1. cubic nickel monoaluminide (Pm-3m), randomly placed Zr atoms on Al sites, 6.1 defects per 100 lattice sites, i.e. 12% of the Al sublattice: DFT (PBEsol) root mean square deviation (RMSD) of atomic positions from the lattice sites 0.09 Å, peak principal strain w.r.t. the perfect crystal of equal volume, any cell, error up to 2 percentage points 0.6 %